First-principles data

KGeNO(100) surface [Pca21], film thickness 14.4 Å
functional: hybrid DFT (HSE06)
average nearest-neighbor distance ⟨dNN⟩: 1.981 Å
film thickness measured between the outermost atomic centers: 12.93 Å
smallest interatomic separation: 1.700 Å

La2Cu2O5(010) surface [Pbam], film thickness 10.4 Å
functional: DFT (r2SCAN)
average nearest-neighbor distance ⟨dNN⟩: 2.018 Å
film thickness measured between the outermost atomic centers: 9.462 Å
smallest interatomic separation: 1.898 Å

Ag8Cu, (001) film, about 11 Å thick ({311} on the underlying cubic axes), with Hg for the outermost Ag
functional: DFT (PBEsol)
average nearest-neighbor distance ⟨dNN⟩: 2.779 Å
height difference Δz between the highest and lowest atoms: 9.782 Å
shortest interatomic distance between a substituted site and the remainder of the film: 2.884 Å

PtCu4, thin film exposing the (001) face, ≈7 Å thick, Cu → Ag substitution at the outermost Cu sites
functional: DFT (PBEsol)
average nearest-neighbor distance ⟨dNN⟩: 2.545 Å
height difference Δz between the highest and lowest atoms: 6.133 Å
shortest interatomic distance between a substituted site and the remainder of the film: 2.569 Å

Cu2SiSeTe2(100) surface [Cmc21], film thickness 12.2 Å
functional: DFT (r2SCAN)
average nearest-neighbor distance ⟨dNN⟩: 2.417 Å
film thickness measured between the outermost atomic centers: 10.40 Å
smallest interatomic separation: 2.372 Å

Ba2CdAsBi(100) surface [Cmc21], film thickness 9.4 Å
functional: hybrid DFT (HSE06)
average nearest-neighbor distance ⟨dNN⟩: 2.953 Å
film thickness measured between the outermost atomic centers: 7.312 Å
smallest interatomic separation: 2.633 Å

Pt3Zn2(110) surface [P4/mmm], film thickness 4.0 Å
functional: DFT (r2SCAN)
average nearest-neighbor distance ⟨dNN⟩: 2.649 Å
film thickness measured between the outermost atomic centers: 2.335 Å
smallest interatomic separation: 2.622 Å

ScRhCoIn [F-43m], (110) surface, 8.8 Å film
functional: DFT (r2SCAN)
average nearest-neighbor distance ⟨dNN⟩: 2.601 Å
film thickness measured between the outermost atomic centers: 7.151 Å
smallest interatomic separation: 2.501 Å